Simulation summary

With DFT-PBEsol, we obtain for Cs3RbCu2P2 (Pm) a bulk modulus B of 20 GPa.
With DFT-r2SCAN, we obtain for the Sc-Co-Ir-Sn compound Sc₆CoIr₃Sn₂ (I4mm) a bulk modulus B of 106 GPa.
Calculations on the Pd-Mg-Zn compound Pd₁₀MgZn (C2/m) with MACE-MPA-0 (machine-learned potential) yield a bulk modulus B of 136 GPa.
Calculations on Fr₂K₆Te₃Se (Fmm2) with DFT-PBEsol yield a bulk modulus B of 14 GPa.
With DFT-HSE06, we obtain for the Sr-Cu-Ag compound Sr₂CuAg (P4/mmm) a bulk modulus B of 25 GPa.
Calculations on the Nb-Ni-Ga compound NbNi₆Ga (P4/mmm) with DFT-PBEsol yield a bulk modulus B of 220 GPa.
With PET-OMAD-S (machine-learned potential), we obtain for the potassium lithium zinc oxide KLiZnO₂ (P3m1) a bulk modulus B of 72 GPa.
Calculations on Ge₃Sn (R3m) with PET-OMAD-S (machine-learned potential) yield a bulk modulus B of 54 GPa.
With DFT-PBEsol, we obtain for Na₂ZnSiSe₂S₂ (C2) a bulk modulus B of 29 GPa.
With DFT-HSE06, we obtain for the Ag-Mg-Zn compound AgMgZn₄ (P-6) a bulk modulus B of 62 GPa.
Calculations on the cesium lithium telluride CsLiTe (P-6m2) with MACE-MPA-0 (machine-learned potential) yield a bulk modulus B of 17 GPa.
With DFT-HSE06, we obtain for the lanthanum rhodium aluminum silicide La₂Rh₂AlSi (P4mm) a bulk modulus B of 66 GPa.